compound & system & method & Bader charge of Cu (ground state) [e] & Bader charge of Cu (with the core hole, counting its charge) [e] \\
\hline
clean Cu(111) surface & surface Cu atom (bonded to 9 Cu, and to Si of the adsorbate; level with the adsorbate-free surface's top heavy atom) beside intact adsorbed SiCl3, areal coverage of 1.14 per square nanometer & r²SCAN on r²SCAN+rVV10 geometries & -0.18 & 0.36 \\